Computed values

Au3Pt [I4/mmm, no. 139]
functional: r2SCAN
hyperbolic bandwidth: 0.00 eV
average interband contribution to Im(ε) in the 800–2500 nm range: 22

Mn3CaO6 [Cmc21, no. 36]
functional: r2SCAN+U
fractional change in magnetic moment per fractional change in volume: 0.16
bulk modulus (K): 97.1 GPa

CuMgBaGe2 [I-4m2, no. 119]
functional: r2SCAN
5p orbital population per Ba atom (occupied states): 6.0
barium 5p band centre (filled states only, Fermi level at zero): -13.29 eV
3d orbital population per Cu atom (occupied states): 9.8
copper 3d band centre (filled states only, Fermi level at zero): -2.70 eV
4s orbital population per Ge atom (occupied states): 1.6
germanium 4s band centre (filled states only, Fermi level at zero): -8.31 eV

RhAc4LiO8 [Cmmm, no. 65]
functional: r2SCAN
average Bader charge of Li: 0.91 e
average Bader charge of Rh: 1.06 e
average Bader charge of Ac: 2.23 e
average Bader charge of O: -1.36 e

U2CeLiSe4 [P2/m, no. 10]
functional: r2SCAN
mean atomic volume: 25.6 Å³ per atom

RbPO3 [P21/c]
functional: r2SCAN
pressure derivative of the band gap: 118 meV/GPa
calculated band gap volume deformation potential: -3.10 eV
calculated rate of change of the minimum vertical gap with the natural logarithm of volume: -3.24 eV
bulk modulus (K): 26.2 GPa

Zn2NiMg8 [C2/m, no. 12]
functional: r2SCAN
Vzz(Ni): 1.08 ×10²¹ V/m²
asymmetry parameter η of the Ni EFG tensor: 0.88
magnitude of e²qQ/h at the Ni site: 4.22 MHz
position of the highest-frequency peak in the nickel NQR spectrum: 2.37 MHz
Vzz(Zn): 1.75 ×10²¹ V/m²
asymmetry parameter η of the Zn EFG tensor: 0.97

KC6OF5·2H2O [C2/c, no. 15]
functional: r2SCAN+rVV10
mean atomic volume: 10.9 Å³ per atom